{"compound": "clean Ru(0001)", "system": "reaction HfCp(NMe2)3 → Hf(C5H5)(NMe2)2* + NMe2* (HfCp(NMe2)3 = (cyclopentadienyl)tris(dimethylamido)hafnium) at a full inhibitor layer of HCOOH (bound by HCOOH → CHO2* + ½ H2; 7.6 per nm²), 1.57 nm² supercell, gas pressure 10 Pa", "method": "transition-state theory on r2SCAN+rVV10", "remark": "not checked against measurements; a structure isn't fully relaxed; from a constrained structure, not a true saddle; the inhibitors move aside, over an unknown barrier; with estimated vibrations", "log10 of the first-order pre-exponential factor for reaction of the adsorbed species in s⁻¹ at 250 °C": 8.4, "log10 of the rate constant from the adsorbed state in s⁻¹ at 250 °C": -40.2}
{"compound": "SiH3(NMe2) adsorbed on bare monoclinic HfO2(-111)", "system": "intact molecule, surface coverage 0.76 nm^-2", "method": "r2SCAN+rVV10", "shortest bond from adsorbate N to surface Hf [Å]": 2.37, "shortest bond from adsorbate H to surface Hf [Å]": 1.98, "shortest bond from adsorbate Si to surface O [Å]": 1.81, "largest Si-N bond length change, adsorbed minus free molecule [Å]": 0.242, "largest Si-H bond length change, adsorbed minus free molecule [Å]": 0.121, "largest C-N bond length change, adsorbed minus free molecule [Å]": 0.029}
{"compound": "gas-phase reaction Si(CF3)(NMe2)3 → Si(NMe2)3 + CF3", "method": "PBE0-D3(BJ)", "Si-L bond length in the reactant (L = leaving ligand, bound through C) [Å]": 1.959, "total WMBO to the leaving ligand": 0.70, "relaxed force constant of the bond that breaks [N/m]": 231, "QTAIM charge of the leaving ligand in the reactant [e]": -0.80, "vertical electronic dissociation energy (unrelaxed fragments) [kJ/mol]": 407}
{"compound": "gaseous CrO2Br2", "system": "name: dibromodioxochromium", "method": "ωB97X-D3(BJ)", "ZPVE [eV]": 0.264, "lowest normal-mode frequency (harmonic) [1/cm]": 96, "highest vibrational frequency in the harmonic approximation [1/cm]": 1165}
{"compound": "subsurface interstitial H under the Si-terminated PtSi(011) surface", "system": "axes b < a < c, 1.3 H atoms/nm², most stable site up to 2.37 Å deep", "method": "BEEF-vdW on rescaled rev-vdW-DF2 geometries", "remark": "the same calculation in rev-vdW-DF2 missed its lab check on pure metals; a host atom moved far off its site; reference state: run without spin, though it may be magnetic", "energy relative to adsorbed H [eV]": 1.65}
{"compound": "the gas-phase dissociative electron attachment e⁻ + GeF2Cl → GeF2⁻ + Cl", "method": "CCSD(T)//ωB97X-D3(BJ)", "remark": "not checked against measurements", "thermodynamic energy threshold E_thr at 0 K [eV]": 0.86}
{"compound": "underdense amorphous InGaZnO₄ of density 5.53 g/cm³", "system": "O atom (bonded to 3 Ga at 1.85 to 1.92 Å), pristine, quenched model 8", "method": "r2SCAN", "remark": "such values missed their lab check; a learned potential made the glass", "¹⁷O C_Q [MHz]": 5.35, "electric field gradient asymmetry parameter": 0.14}
{"compound": "YSi", "space_group": "Cmcm", "system": "yttrium on the silicon site", "method": "r2SCAN", "relaxation volume V_rel calculated with a supercell of 96 lattice sites [Å³]": 19.4, "Bader charge on the Y antisite [e]": 0.01}
{"compound": "O(2×1)/Mo(110) with threefold-hollow adsorption at θ_O = 0.5", "system": "Ta atom (in Cl4Ta; bonded to 4 Cl, and to 2 O of the surface) of reacted TaCl5 (split into Cl4Ta (on Mo and O) and Cl (on Mo)), adsorbed at an areal density of 0.89/nm²", "method": "PBEsol ΔSCF on r2SCAN+rVV10 geometries", "remark": "its lab check passed, but had no case like this; its calibration, in a metal, may not carry over; other products may be lower; less sure for a transition metal in a compound", "EB(Ta 4f7/2) (EF = 0, calibrated to one experimental line) [eV]": 24.84}
{"compound": "4H-SiC", "system": "silicon-site scandium, most stable geometry for each charge state", "method": "DD-r2SCAN", "remark": "not checked against measurements", "defect relaxation volume for q = 0 [Å³]": 9.2, "strain derivative of the formation energy in charge state 0 under tensile biaxial strain in the (001) plane [meV/%]": -289, "dE_f/dε for uniaxial stress ∥ [100] (ε > 0 in tension, q = 0, min. over orientations) [meV/%]": -121, "highest slope of formation energy vs. tensile strain among defect orientations, uniaxial stress along [100], charge 0 [meV/%]": -112}
{"compound": "t-ZrO₂", "system": "chlorine interstitial", "method": "HSE06", "remark": "this charge state isn't settled", "nearest-neighbour Cl–O distance, charge state +5 [Å]": 1.50, "nearest-neighbour Cl–O distance, charge state +3 [Å]": 1.63, "nearest-neighbour Cl–O distance, charge state +1 [Å]": 1.78, "nearest-neighbour Cl–Zr distance, charge state -1 [Å]": 2.46}
{"compound": "H adsorbed on clean Ge(100)-p(2×2) with tilted dimers, 4.7 atoms/nm²", "system": "removal of one surface atom as GeH4(g), 1.28 nm² surface cell", "method": "r2SCAN+rVV10", "remark": "not checked against measurements; an upper bound", "removal energy at the easiest site found, with any ligands taken from the surface [eV]": 4.40}
{"compound": "CaPtGa", "space_group": "Pnma", "system": "r2SCAN structure, axes b < a < c", "method": "LAK + Boltzmann transport with a constant mean free path", "remark": "the same calculation in r2SCAN missed its lab check; the mean Hall coefficient's sign depends on the scattering that is assumed; so anisotropic that a polycrystal's value can lie far from the mean", "ordinary low-field Hall coefficient RH for B ∥ a at 295 K (negative for electrons) [×10⁻¹⁰ m³/C]": 1.14, "ordinary low-field Hall coefficient RH for B ∥ b at 295 K (negative for electrons) [×10⁻¹⁰ m³/C]": -2.45, "normal Hall coefficient at 295 K in a weak magnetic field parallel to c (negative for n-type conduction) [×10⁻¹⁰ m³/C]": 0.846, "ordinary Hall coefficient R0 in the weak-field limit at 295 K, averaged over directions (negative for electron-like carriers) [×10⁻¹⁰ m³/C]": -0.155}
{"compound": "zinc-blende GeSi", "space_group": "F-43m", "system": "Ce on Si's site", "method": "r2SCAN with HSE06 band edges", "remark": "less sure for a partly filled d or f shell; not converged with the cell's size; not checked against measurements", "transition level (+/-) above Ev [eV]": 0.55, "transition level (+/-) below Ec [eV]": 0.54}
{"compound": "the reaction RhO(Cp)* → Rh(Cp)* + O* on Rh(111)", "method": "rev-vdW-DF2", "remark": "this method puts whole depositions too far uphill", "reaction energy with each species adsorbed separately [eV]": -0.27}
{"compound": "amorphous SiO₂ with 4.1 OH/nm²", "system": "reaction O-H* + SiMe2(C2H4CF3)(NMe2) → O-SiMe2(C2H4CF3)* + HNMe2 (SiMe2(C2H4CF3)(NMe2) = (dimethylamino)dimethyl(3,3,3-trifluoropropyl)silane), 1.45 nm² supercell, gas pressure 10 Pa", "method": "transition-state theory on ωB97M-V//r2SCAN+rVV10", "remark": "not checked against measurements; one patch of a glass that a learned potential made; the slab has a lower form", "Arrhenius desorption energy E_des of the gaseous product, T = 250 °C [eV]": 0.37, "lg(k_des/s⁻¹) for gaseous product desorption, T = 250 °C": 12.2}